amorphous InGaZnO4 of low density (4.75 g/cm³), In atom (bonded to 4 O; to 5 O without the defect; 2.51 Å from the defect) at an O vacancy holding one H (charge +1; as H on metal; the missing O was bonded to 2 In and 1 Zn; nearest metals In at 2.1 Å, Zn at 2.5 Å, In at 2.6 Å, Zn at 2.9 Å and Zn at 3.7 Å); r²SCAN (remark: not checked against measurements; a learned potential made the glass; without the cell's charged background, about 0.2 eV higher per unit of positive charge; with the core hole its sign may differ); In 1s binding energy shift in the initial-state approximation, relative to the In mean in the pristine film: 0.69 eV; initial-state In 1s core-level shift (CLS) from the same atom's binding energy in the pristine structure: 0.59 eV